Calculated properties

When CsZr<sub>2</sub>N<sub>3</sub> (#139) is calculated with r2SCAN, the formation energy is -1.40 eV per atom. When InGa<sub>2</sub>AlAs<sub>4</sub> (#121) is calculated with r²SCAN+rVV10, the volume is 23.9 Å³ per atom.